Calculated properties

At the r²SCAN level, a HfTa3Ga2(1 3 3) slab (space group Fmm2, #42) shows a γ_surf of 2.8 J m⁻².